Simulation summary

CaMnSiCO6 (space group R3) | G0W0+BSE | EB of the lowest-lying direct exciton 1.033 eV | refractive index n at 589 nm with electron-hole interaction 1.706
Ba4Ra2As3I3 (space group P-1) | HSE06 | volumetric mass density 5.108 g/cm^3 | ⟨dNN⟩ 3.388 Å | a 8.459 Å | lattice parameter b 8.459 Å | c lattice constant 8.886 Å | average distance from Ra to its 3 nearest neighbors 3.346 Å
Al2Ga2N2AsSb (space group Pmm2) | PBEsol (remark: doubtful: the cell and its end members may not have kept one structure) | mixing enthalpy with respect to Pmm2 Al4N2AsSb and Pmm2 Ga4N2AsSb -44.98 meV per atom
LiLaYC3O9F (space group P3m1) | LDA (remark: doubtful: the cell and its end members may not have kept one structure) | mixing enthalpy with respect to P-6m2 LiLa2C3O9F and P-6m2 LiY2C3O9F 3.715 meV per atom
Ga5P4Sb (space group Imm2) | PET-MAD-S 1.6 (machine-learned potential) (remark: without LO-TO splitting) | highest Γ-point phonon frequency 375 cm^-1
Ti2FeIr2PdAl2 (space group P-4m2) | PBEsol | heat of formation -0.8 eV atom⁻¹
CaSnPbTe3 (space group Imm2) | PET-OMAD-S (machine-learned potential) | wavenumber of the lowest-lying optical phonon at the Brillouin zone centre (negative if imaginary) 31.85 cm^-1
MgLi2SiTe4 (space group I-42m), +1% [100] uniaxial strain | r2SCAN+SOC | energy relative to the unstrained structure 0.219 meV per atom | uniaxial stress (tension positive) 0.234 GPa
In2As (space group P6_3/mmc) | MACE-MPA-0 (machine-learned potential) | wavenumber of the lowest-lying optical phonon at the Brillouin zone centre (negative if imaginary) -61.71 cm^-1
CsAlS2 (space group C2/c), +1.6% [010] uniaxial strain | r2SCAN | a 7.490 Å | lattice parameter b 12.60 Å | c lattice constant 5.787 Å | volumetric mass density 2.946 g/cm^3 | ⟨dNN⟩ 2.619 Å | shortest Cs–neighbor distance in the first coordination shell 3.708 Å
HfAuIn (space group F-43m) | r2SCAN | cell volume per atom 22 Å3/atom
BaMg2In2 (space group I4/mmm), on the lattice of BaMg2Au2 | r2SCAN | ⟨dNN⟩ 2.960 Å | average of the 5 shortest interatomic distances from the In site 2.836 Å